- orthorhombic ordered Mg₀.₅Cd₀.₅O [No. 59]: optB88-vdW (remark: without LO-TO splitting) highest zone-center phonon 507 cm-1
- monoclinic Ge₃SSe₂ [No. 15]: BEEF-vdW (remark: doubtful: the gap is so narrow that the bands may be inverted) hole mass (harmonic mean over directions) 0.059 m_e